Computed values

Task: estimate the DFT (r2SCAN) result for Si-site Pt impurity at the 90-degree Shockley partial dislocation in Si (Fd-3m, No. 227) (Burgers vector 1/6⟨112⟩, line along ⟨110⟩, glide plane (111), core structure: glide set, with the single-period reconstruction, one defect per 15.4 Å of line) (remark: this method missed its lab check).
Answer: binding energy to the dislocation (positive if they attract, Fermi level 0.08 eV above the valence band) 1.37 eV and binding energy to the dislocation (positive if they attract, Fermi level 0.59 eV above the valence band) 1.54 eV